We ran MACE-MPA-0 (machine-learned potential) on rhombohedral VFeF6 in R-3, #148 (+1% (0001) biaxial strain) and found that its elastic strain energy is 0.420 meV/atom and its avg. in-plane stress (+ = tension) is 0.502 GPa.
We ran r²SCAN+rVV10 on rhombohedral Lu2CoNi3 in R-3m, #166 and found that its formation energy from the elements is -0.38 eV/atom.
We ran MACE-MPA-0+D3(BJ) (machine-learned potential) on In2LuAlSe5S in P1 and found that its bulk modulus B0 is 63 GPa.
When cubic K2HfTeO6 in Fm-3m, #225 (uniaxially strained by +2.4% along [001], zero transverse strain) is calculated with r²SCAN+D3(BJ), the static dielectric constant is 18.0.
We ran PBEsol+D3(BJ) on orthorhombic CaMgAgAuCd in C222_1, #20 and found that its calculated band gap Eg is 0.00 eV.
When InGa3As2N2 in Pm is calculated with HSE06 hybrid DFT, the atomic volume is 17.5 Å³/atom.
We ran DFT (PBEsol) on orthorhombic Cd5Cu in Pmmm, #47 and found that its bulk modulus B0 is 67 GPa.
When tetragonal RbZn4P2As in P4/mmm, #123 is calculated with DFT (PBEsol), the formation energy from the elements is -0.27 eV/atom.
When Ti6C in P-31m is calculated with HSE06 hybrid DFT (remark: without LO-TO splitting), the top zone-centre optical mode is 612 cm-1.
When tetragonal VCuPd2 in P4/mmm, #123 is calculated with vdW-DF3-opt2, the atomic volume is 13.6 Å³/atom.
We ran DFT (PBEsol) on ScSi2TaO8 in I-4m2 and found that its elastic modulus C13 is 152.4 GPa, its elastic modulus C33 is 491.7 GPa, its elastic modulus C44 is 109.4 GPa, its Voigt-Reuss-Hill Poisson ratio ν_VRH is 0.294, its longitudinal sound velocity vl (polycrystalline) is 8.293 km/s and its polycrystalline shear wave velocity is 4.477 km/s.
We ran HSE06 hybrid DFT on rhombohedral NiCoO2 in R-3m, #166 (+2.4% (0001) biaxial strain) and found that its DOS within ~0.2 eV of EF is 0.087 states/eV per atom, its elastic strain energy is 12.49 meV/atom and its avg. in-plane stress (+ = tension) is 8.537 GPa.
When YSc3Al2N6 in P2/m is calculated with HSE06 hybrid DFT, the atomic volume is 11.0 Å³/atom.
When triclinic Sc3CuO6 in P-1, #2 (-1.5% (010) biaxial strain) is calculated with r2SCAN meta-GGA (remark: doubtful), the static dielectric constant is 17.4.
We ran r²SCAN+D3(BJ) on orthorhombic CsRbNa2Ti2O6 in Amm2, #38 (+1.2% strain applied along the [100] axis) and found that its calculated band gap Eg is 4.03 eV.
We ran r2SCAN meta-GGA on tetragonal TaTe4 in P4/mcc, #124 (+1.6% strain applied along the [001] axis) and found that its elastic strain energy is 2.371 meV/atom and its longitudinal stress in uniaxial tension (+) or compression (−) is 1.534 GPa.